Simulation summary

* TaW4(100) surface (I4/m, no. 87), 17.8 Å thin film: r2SCAN E_surf 3.87 J/m^2
* CrRh2(101) surface (I4/mmm, no. 139), 12.9 Å thin film: PBEsol E_surf 2.81 J/m^2
* ThCrS3 (Pnma), (100) surface, 14.2 Å film: HSE06 (remark: not the ground state; doubtful: it includes the strain energy of another functional's geometry) E_surf 0.56 J/m^2
* TiRu3Al2(11-20) surface (P-3m1, no. 164), 8.5 Å thin film: r2SCAN E_surf 2.52 J/m^2
* CaZr5N6 (C2/m), (010) surface, 4.9 Å film: HSE06 (remark: doubtful: it includes the strain energy of another functional's geometry) E_surf 3.46 J/m^2
* Li2MnTeO6(100) surface (C2, no. 5), 9.5 Å thin film: HISS (remark: doubtful: it includes the strain energy of another functional's geometry) E_surf 1.27 J/m^2
* Sc5IrZn4(110) surface (P4/mmm, no. 123), 9.3 Å thin film: r2SCAN E_surf 1.46 J/m^2
* BaScSi(100) surface (P4/nmm, no. 129), 9.5 Å thin film: WC (remark: doubtful: it includes the strain energy of another functional's geometry) E_surf 0.92 J/m^2
* Rh2Pt(100) surface (I4/mmm, no. 139), 6.8 Å thin film: r2SCAN E_surf 2.42 J/m^2
* Ti3TaIn2(110) surface (P4/mmm, no. 123), 9.3 Å thin film: OFR2 (remark: doubtful: it includes the strain energy of another functional's geometry) E_surf 1.79 J/m^2
* BaSrW2O8 (I-4m2), (100) surface, 7.8 Å film: r2SCAN E_surf 0.32 J/m^2
* Pt2Si3 (P63/mmc), (10-10) surface, 10.1 Å film: PBEsol E_surf 1.97 J/m^2
* YSc2Al(110) surface (P4mm, no. 99), 11.7 Å thin film: LDA (remark: doubtful: it includes the strain energy of another functional's geometry) E_surf 1.24 J/m^2
* Lu2Cu2In(100) surface (P4/mbm, no. 127), 7.2 Å thin film: r2SCAN+D3(BJ)-ATM (remark: doubtful: it includes the strain energy of another functional's geometry) E_surf 1.66 J/m^2
* CsNaCd2Sb2(11-20) surface (P-3m1, no. 164), 4.8 Å thin film: MACE-MPA-0 (machine-learned potential) E_surf 0.31 J/m^2
* Sc2PAs(11-20) surface (P63/mmc, no. 194), 9.4 Å thin film: PBEsol E_surf 1.53 J/m^2
* Sc2TiZn3(101) surface (P4/mmm, no. 123), 12.3 Å thin film: HSE06 (remark: doubtful: it includes the strain energy of another functional's geometry) E_surf 1.76 J/m^2
* AgSn4Se5(110) surface (I4/m, no. 87), 19.6 Å thin film: r2SCAN E_surf 0.26 J/m^2
* CaAg2SnS4(100) surface (I-42m, no. 121), 6.1 Å thin film: HSE06 E_surf 0.63 J/m^2
* Co2PdSi2(100) surface (P4/mbm, no. 127), 13.2 Å thin film: HSE06 (remark: doubtful: it includes the strain energy of another functional's geometry) E_surf 2.36 J/m^2
* Co5Pt6Ni(001) surface (Immm, no. 71), 5.6 Å thin film: MACE-MPA-0 (machine-learned potential) E_surf 2.10 J/m^2
* Ni5Cu(11-20) surface (P-6m2, no. 187), 4.9 Å thin film: EAM (force field) E_surf 3.27 J/m^2
* Ba5Ga (P4/mmm), (110) surface, 5.8 Å film: r2SCAN E_surf 0.34 J/m^2
* Zr8CN2(010) surface (C2/m, no. 12), 7.7 Å thin film: PBEsol E_surf 1.98 J/m^2
* CoNi2InSb (P-6m2), (11-20) surface, 6.2 Å film: r2SCAN E_surf 1.25 J/m^2
* MoZn3 (P63/mmc), (0001) surface, 4.4 Å film: r2SCAN+D3(BJ)-ATM E_surf 1.85 J/m^2
* KNa2VO4(100) surface (I-42m, no. 121), 11.5 Å thin film: r2SCAN+rVV10 E_surf 0.66 J/m^2
* GaVO4(110) surface (Cmcm, no. 63), 9.2 Å thin film: r2SCAN+rVV10 E_surf 2.38 J/m^2
* In (P63/m), (0001) surface, 9.8 Å film: BLYP (remark: doubtful: it includes the strain energy of another functional's geometry) E_surf 0.00 J/m^2 [measured: In (phase not stated): mean surface energy = 0.674 J/m² (high temperature, printed temperature unit doubtful)]
* Zr3Ti2N5(010) surface (Immm, no. 71), 8.9 Å thin film: SOGGA (remark: doubtful: it includes the strain energy of another functional's geometry) E_surf 1.61 J/m^2
* Ti2Nb(001) surface (I4/mmm, no. 139), 8.7 Å thin film: r2SCAN+SOC E_surf 1.68 J/m^2
* Mg3La4Sc(110) surface (P4/mmm, no. 123), 8.2 Å thin film: r2SCAN E_surf 0.86 J/m^2